| Formula | System | Method | Remark | Y effective coordination number | Mean Y bond length [angstrom] | Hf effective coordination number | Mean Hf bond length [angstrom] | Zr effective coordination number | Mean Zr bond length [angstrom] |
|---|---|---|---|---|---|---|---|---|---|
| t-Hf<sub>0.5</sub>Zr<sub>0.5</sub>O<sub>2</sub>:Y (P42/nmc) with 6.25% Y on the cation sublattice and 1.56% charge-compensating V_O on the O sublattice | clamped to the polar phase's (111) plane at -3% biaxial strain, in its own lowest orientation, one quasi-random Hf15Zr15Y2O63 cell | r²SCAN+rVV10 | the tetragonal cell is distorted, and is tetragonal only on average | 7.1 | 2.298 | 6.4 | 2.116 | 6.3 | 2.128 |